Simulation summary

When monoclinic NaBaCr$_2$F$_9$ (space group P2$_1$/c) is calculated with r2SCAN+U, the largest spin moment within a sphere is 2.37 μB and the best other order less best altermagnet is -1.0 meV per magnetic atom.